DFT results

We ran ωB97M-V//r2SCAN+rVV10 on the etch step (*N)2(*NH)Si(NH2) + HF(g) + NH3(g) → (*N)(*NH)SiF(NH2) + *NH + NH3(g) (HF breaking the Si-N back bond (to *N), with NH3 as the proton's relay) on NH$_{2}$/NH-terminated β-Si$_{3}$N$_{4}$(0001) (6.0 and 6.0 nm⁻², respectively) (1.50 nm² supercell) (remark: r2SCAN+rVV10 missed its lab check on barriers) and found that its reverse activation energy from an intermediate is 0.34 eV.
When the reaction O-AlMeCl* + O3 → O-AlCl(OOOMe)* (oxidant's insertion; following O-H* + AlMe2Cl → O-AlMeCl* + CH4; the grafted Al is bonded to one O and two OH of the surface) on hydroxylated α-Al$_{2}$O$_{3}$(0001) surface (15.3 bridging OH nm⁻²) (1.37 nm² supercell) is calculated with ωB97M-V//r2SCAN+rVV10 (remark: not checked against measurements; a barrierless path may exist; a higher saddle may lie on the way; one determinant describes ozone poorly; the saddle covers only a later part of the step; the saddle covers only part of the step), the reverse activation barrier E$_{a}$(rev) is 2.56 eV.